additional Br atom in a-W2N, mean over cells, without zero-point energy by r2SCAN (remark: not checked against measurements; the glass itself settled at a site, which makes this unsure; a most stable site has a host atom moved to another place, and a lower one may have been missed; a site's energy may be too low, if the glass itself settled; a learned potential made the glass) => dissolution energy per atom from gaseous Br2 at the most stable site 0.93 eV
CuAl2 (space group I4/mcm), free-standing 1.12 nm thick (101) film, 18 atomic layers, both faces Al-terminated and cut 0.34 Å above the next Cu layer, with 4.3 N atoms/nm² adsorbed in an ordered layer on the top face, 300 K, current along [1-1-1] by RPBE on rescaled r2SCAN geometries (remark: not checked against measurements; partly reconstructed from the ideal cut) => Sharvin conductance per unit width with EF shifted by -0.2 eV 6.60 G₀/nm, Sharvin conductance per unit width with EF shifted by -0.1 eV 6.03 G₀/nm, Sharvin conductance per unit width with EF shifted by +0.1 eV 5.80 G₀/nm, Sharvin conductance per unit width with EF shifted by +0.2 eV 5.81 G₀/nm
amorphous As2Se3, reaction Se-Se + H2 → Se-H + H-Se of one molecule with one Se-Se bond, at one 2.37 Å bond picked for a low transition state, with the attacked Se bonded to 1 Se and 1 As, and the leaving Se to 1 Se and 1 As at an angle of 86° to the bond, before the molecule comes by r2SCAN+rVV10 (remark: a learned potential made the glass) => net Bader charge of the selenium atom under attack -0.15 e, Bader charge q(Se) of the leaving atom -0.19 e
the aqueous oxidation of the Si-Si bond of Si(OH)3-SiF3 (a cluster model of silicon) by peracetic acid, 3 further explicit waters, etchant at 1 mol/L, multistep oxidation by ωB97M-V/SMD//B3LYP-D4 (remark: this method missed its lab check) => electronic energy of the pre-reaction complex with respect to the separated reactants -53.5 kJ mol⁻¹, electronic energy of TS1 (Si–O bond formation and H transfer) relative to the separated reactants -34.8 kJ mol⁻¹, electronic energy of the intact-bond intermediate relative to the reactant asymptote -56.7 kJ mol⁻¹, electronic energy of the second transition state relative to the separated reactants, Si-O forms, Si-Si breaks, O-O breaks and H transfer -30.8 kJ mol⁻¹, electronic energy change from the isolated reactants to the product complex -644.8 kJ mol⁻¹